DFT results

- CF4 adsorbed on the clean m-HfO2(001) surface, coverage 0.95 per nm², intact: r²SCAN+rVV10 (remark: the surface is metastable, as it has a lower form) deformation energy of the surface 0.03 eV, deformation energy of the adsorbate 0.06 eV, interaction energy of the deformed adsorbate and surface -0.49 eV, nonlocal dispersion term of the adsorption energy -0.22 eV, zero-point energy change on adsorption 0.02 eV, highest harmonic wavenumber of the adsorbate 1289 cm-1